Computed values

r2SCAN+rVV10 predicts that RbSnSe₂S (P1̄) has a r.m.s. amplitude of vibration of rubidium parallel to the a axis at 298 K of 0.170 Å, a root mean square displacement (RMSD) of Rb along the crystallographic b axis at 298 K of 0.193 Å, an rms thermal displacement of Rb atoms parallel to c at 298 K of 0.232 Å, a r.m.s. amplitude of vibration of tin parallel to the a axis at 298 K of 0.109 Å, a root mean square displacement (RMSD) of Sn along the crystallographic b axis at 298 K of 0.170 Å and an rms thermal displacement of Sn atoms parallel to c at 298 K of 0.119 Å.
DFT-r2SCAN gives Ba₂RhOF₆ (Cc) a total magnetic moment per atom of 0.00 μB/atom.